First-principles data

PBEsol ΔSCF on r²SCAN+rVV10 geometries predicts that a surface Cu atom (bonded to 9 Cu, and to C of the adsorbate; level with the adsorbate-free surface's top heavy atom; one of 3 alike) beside intact adsorbed CN on pristine Cu(111) (coverage 1.14 per nm²) (remark: its lab check passed, but had no case like this) has a Cu 2p3/2 binding energy (referenced to the Fermi level, calibrated to one measured line) of 932.81 eV and a Cu 2p3/2 core-level shift with respect to the substrate line of 0.00 eV.